Si$_{2}$Cl$_{6}$/a-Al$_{2}$O$_{3}$ with 7.2 surface OH groups per nm², intact molecule, surface coverage 0.90 nm^-2
functional: r2SCAN+rVV10
remark: one small patch, and a learned potential made the glass; the surface is metastable, as it has a lower form; a bond of the surface opens
shortest bond from adsorbate Si to surface O: 1.74 Å
shortest hydrogen bond (O-H···Cl, from the surface's H to the acceptor): 2.56 Å
largest change in Si-Cl bond length on adsorption: 0.199 Å
largest change in Si-Si bond length on adsorption: 0.040 Å